Calculated properties

Crystal; Space group; System; Functional; Remark; Result
[Au(SO4)2]3- (solvent: water); -; "linear, singlet, ligand bound by 2 sulfuryl O; ligand, in any protonation state: sulfate"; ωB97M-V/SMD//B3LYP-D4 with no outer waters; -; Au–ligand sulphuryl O Wiberg bond index 0.36
carbon; No. 227; As_C-Be_C pair, charge 0, spin 1/2, about C3v symmetry, nucleus: Be with 3 C at 1.62 Å and 1 As at 1.89 Å, part of the defect, 1.89 Å from the atom with the most spin; r2SCAN on HSE06 geometries; -; "⁹Be Fermi contact parameter -48.1 MHz; ⁹Be anisotropic hyperfine parameter b (A∥ = a + 2b) -1.18 MHz; quadrupole interaction constant eQV_zz/h for ⁹Be 2.11 MHz; atomic spin population (Voronoi partitioning) 0.115 electrons"
the reaction CH3CH2I* → CH3CHI* + H* on Mo(110) precovered with 1.7 PhEt per nm²; -; 1.75 nm² cell, PhEt: ethylbenzene; rev-vdW-DF2; "this method missed its lab check on clean surfaces' barriers; the barrier may be far too high, as the path may not begin at the reactant's lowest pose; the layer rearranges into a higher form than its reference, and a lower one may exist; the search may have missed a lower arrangement of the layer; the path may rise further; only an estimate, as no saddle converged; further bonds break past the saddle; the top lies below the separated reactants or products"; activation energy from the adsorbed reactant 0.52 eV
w-aluminum nitride; -; Ga_Al-Li_Al pair, charge +1, spin 3/2, about Cs symmetry, nucleus: N with 3 Al at 1.89 to 1.92 Å and 1 Li at 2.09 Å, with the most spin, mean of 2 alike; r2SCAN on HSE06 geometries; in a test radical the isotropic part was over 25% off the all-electron value; "isotropic hyperfine parameter A_iso of ¹⁴N 12.7 MHz; ¹⁴N anisotropic hyperfine constant b (A∥ = a + 2b) 10.5 MHz"
amorphous In-Ga oxide (In:Ga = 2:1); -; "In atom (bonded to 5 O; 2.52 Å from the defect) at interstitial H (charge -1; as H on metal; nearest metals Ga at 1.6 Å, In at 2.5 Å, In at 2.8 Å, In at 3.0 Å and Ga at 3.2 Å)"; r²SCAN; "not checked against measurements; a learned potential made the glass; usually not the lowest form at this charge; without the cell's charged background, about 0.2 eV higher per unit of positive charge; with the core hole its sign may differ"; "In 1s XPS binding energy shift (initial-state approximation) referenced to the mean of all In sites in the defect-free film 0.10 eV; In 1s binding energy shift in the initial-state approximation, relative to the same atom without the defect -0.11 eV"
RuAl; Pm-3m; randomly placed Ni atoms on Ru sites, 2.8 per 100 lattice sites, or 6% of the Ru sites; GGA-PBEsol; -; "density 7.94 g/cm3; (V − V_perfect)/V_perfect at equal number of lattice sites (uncertainty ≥ 0.5 pp) -0.4 %"
α-alumina; -; C_Al-V_Al pair, charge +2, spin 2, about C1 symmetry, nucleus: Al with 6 O at 1.83 to 2.01 Å, 1.86 Å from the atom with the most spin; PBEsol on HSE06 geometries; "the ground state is unsure; the isotropic part lacks core polarization"; "²⁷Al Fermi contact coupling A_iso -5.49 MHz; ²⁷Al anisotropic hyperfine constant b (A∥ = a + 2b) 0.22 MHz"
freestanding 1T-ZrS2 monolayer with one N adatom; -; -; HSE; "the same atoms are lower as another defect; such sites, shapes and spins missed their lab check"; "h_N above the outer atomic plane (q = 0) 0.83 Å; net atomic charge of N from Bader analysis, charge state 0 -1.02 e; N_↑ − N_↓ (q = -1) 0.0 μB; nearest-neighbour N–S distance in charge state -1 1.65 Å; h_N above the outer atomic plane (q = -1) 0.73 Å; net atomic charge of N from Bader analysis, charge state -1 -1.19 e"
zircon-type hafnium silicate; -; Si_Hf-Si_Hf pair, charge +3, spin 3/2, about C1 symmetry, nucleus: Si with 4 O at 1.60 to 1.71 Å, part of the defect, 7.06 Å from the atom with the most spin; HSE; the isotropic part lacks core polarization; "²⁹Si isotropic hyperfine coupling constant 0.14 MHz; ²⁹Si dipolar hyperfine coupling T (A∥ = a_iso + 2T) -0.08 MHz"
amorphous multicomponent oxide with In, Ga and Zn cations in a mole ratio of 2:3:1; -; "O atom (neighbours Ga at 1.79 Å (which has 4 O), In at 2.09 Å (6 O); 3.47 Å from the defect) at an O vacancy (charge +2; the missing O was bonded to 1 In, 1 Ga and 1 Zn; nearest metals In at 2.8 Å, Zn at 2.9 Å, Ga at 3.1 Å, In at 3.3 Å and Ga at 3.5 Å), broadened by 1 eV, energy scale aligned to the experimental peak of ZnO"; LAK with a full core hole on r2SCAN geometries; "such values missed their lab check; a learned potential made the glass; includes a lasting rearrangement of the glass"; "O K-edge XANES onset energy at σ = 0.25 Mb 530.86 eV; normalized first moment of the O K-edge XAS spectrum over 528–548 eV 538.23 eV; O K-edge NEXAFS peak position (1st of 3) 534.7 eV; absorption peak position E_peak at the O K edge (peak 2 of 3) 539.9 eV; photon energy at the 3rd of 3 O K-edge absorption maxima 546.6 eV"
hafnium oxide; No. 29; N_O-Si_Hf pair, charge +1, at a 3-fold site of O, C1 symmetry, local vibrational mode: the 2nd highest of 3, mainly a stretch of O-Si; PBEsol at r2SCAN's lattice; its lab check passed, but had no case like this; mode frequency (harmonic) 838 cm^-1
F-terminated m-ZrO2(-111) (18.0 F nm⁻²); -; "reaction Zr* + 4 F* + NMe3(g) → Zr vacancy + ZrF4(NMe3)(g) at a top Zr atom (originally bonded to 6 F; already out on the surface, 6.4 Å from its lattice site), rebuilt surface, 1.33 nm² simulation cell"; RPBE//r2SCAN+rVV10; "not checked against measurements; the surface has many rebuilt forms, and lower ones may exist; the surface is metastable, as it has a lower form"; total reaction energy per atom removed 0.32 eV
Si_2Ge≡Ge• dangling bond with added F, near the SiO2/relaxed Si0.75Ge0.25(001) interface; -; distance from interface 1 into the Si0.75Ge0.25: 0.9 Å; HISS; "one site in one model; the site was built around H, so may be tight; a lower structure may be missing; not checked against measurements"; "passivation energy referenced to molecular F2 (negative = exothermic, EF at mid-gap of Si0.75Ge0.25) -4.28 eV; reaction energy for defect + HF → passivated defect + 1/2 H2 (negative if exothermic), Fermi level at midgap of Si0.75Ge0.25 -1.24 eV"
bixbyite indium oxide; No. 206; La_In defect, 24d site, 6-fold O coordination, mean distance 2.19 Å; r2SCAN with HSE06 band edges; a further charge may be stable; maximum stable charge state, q_max 1 e
rutile tin dioxide; -; Rh_Sn defect, charge +1, spin 1, about D2h symmetry, nucleus: Sn with 6 O at 2.05 to 2.10 Å, 3.2 Å from the atom with the most spin, mean of 2 alike; PBEsol on HSE06 geometries; -; atomic spin population (Voronoi partitioning) -0.002 electrons
transition state for the abstraction channel leading to SiCl3 + GeH3Cl in the gas-phase reaction of SiCl4 with GeH3; -; doublet reaction channel; ωB97X-D3(BJ); -; "imaginary frequency ν‡ (absolute value) 383 cm^-1; internuclear distance R(Si–Ge) of the additional bond between the two reactant fragments 4.75 Å; Mayer bond order (MBO) of the additional Si–Ge bond linking the reactants 0.14; net Hirshfeld charge on the first reactant moiety -0.14 e; net unpaired spin population on the atoms from the first reactant 0.61"
alpha-quartz silica; No. 154; Zr_Si-Cu_i pair, most favourable atomic arrangement for each defect charge; HSE; not checked against measurements; "lowest principal value of the elastic dipole tensor for q = +1, EF = E_VBM (positive = expansive) 0.9 eV; intermediate principal value of the force dipole tensor (elastic dipole, positive for dilation of the crystal) in the +1 charge state, EF at the valence band top 4.1 eV; maximum eigenvalue of the elastic dipole tensor Pij for q = +1 and EF = E_VBM (positive = expansive) 11.6 eV"
atomic Ru adsorbed on Ru/Si-terminated CsCl-type RuSi(110) precovered with 14.4 Si per nm²; -; periodic surface cell of 0.97 square nanometres; optB88-vdW//rev-vdW-DF2; the same calculation in rev-vdW-DF2 missed its lab check on clean surfaces; "formation energy with solid elemental Ru as reference -0.39 eV; change in E_ads with respect to the pristine surface (positive = less strongly bound) -2.16 eV"
B1 magnesium oxide; -; migration of the S_O–V_O pair, path: the lowest for long-range travel, charge 0; HSE; not checked against measurements; migration barrier 4.97 eV
breakdown of Co(CH2CHCH2)(CO) already adsorbed on Co/Si-terminated CoSi2(110) into Co(CH2CHCH2)* and CO*; -; -; harmonic transition-state theory on rev-vdW-DF2; this method missed its lab check on barriers; "log10 of the forward rate constant in s⁻¹ at 200 °C 11.5; log10 of the forward rate constant in s⁻¹ at 300 °C 11.7; log10 of the forward rate constant in s⁻¹ at 400 °C 11.9; log10 of the reverse rate constant in s⁻¹ at 300 °C, per site at unit coverages 2.2"
Zn migration along the Σ5 (310)[001] symmetric tilt grain boundary in fcc Rh; -; -; RPBE; "the same calculation in r2SCAN missed its lab check; may depend on the cell's width"; Em^[1-30] (Zn interstitial/interstitialcy) 0.69 eV
an extra Zn atom in amorphous TiB2; -; relaxed from the largest voids, mean over sites; r²SCAN; "this method missed its lab check; a learned potential made the glass; the glass settled further at some sites; an estimate, as the glass settled further at some sites; single hops understate the barrier to diffusion"; solution energy at the easiest hop's saddle against bulk Zn 2.23 eV
amorphous multicomponent oxide with In, Ga and Zn cations in a mole ratio of 2:1:3; -; "O atom (bonded to 3 In and 1 Zn; 3.84 Å from the defect) at an O vacancy (charge +2; the missing O was bonded to 2 In and 2 Zn; nearest metals In at 2.4 Å, In at 2.4 Å, Zn at 2.6 Å, Zn at 3.4 Å and Zn at 3.5 Å)"; r²SCAN; "such values missed their lab check; a learned potential made the glass"; "¹⁷O quadrupolar coupling constant C_Q 2.20 MHz; electric field gradient asymmetry parameter 0.21"
diamond cubic Si; Fd-3m; Au on Si's site next to Bi on Si's site, charge +1, spin 3/2, about C3v symmetry, nucleus: Si with 3 Si at 2.34 Å and 1 Au at 2.41 Å, 2.41 Å from the atom with the most spin, mean of 3 alike; HSE; "the ground state is unsure; the isotropic part lacks core polarization"; "²⁹Si A-tensor principal component of least magnitude -10.4 MHz; ²⁹Si A-tensor principal component of second-largest magnitude -11.3 MHz; largest-magnitude principal value of the ²⁹Si hyperfine tensor -44.9 MHz"